In2AlGaP2Sb2 (Pm) was studied in AM05, where its formation energy equals -0.15 eV per atom.
Within BLYP, SrCa$_3$Cl$_4$Br$_4$ (Cm) (remark: doubtful: it includes the strain energy of another functional's geometry) is found to have a formation energy of -2.35 eV per atom.
Within HSE06, double perovskite Sr$_2$AlTaO$_6$ (Fm$\bar{3}$m) is found to have a formation energy of -3.18 eV per atom.
La$_2$BCl (R$\bar{3}$m) was studied in AM05, where its formation energy equals -0.78 eV per atom.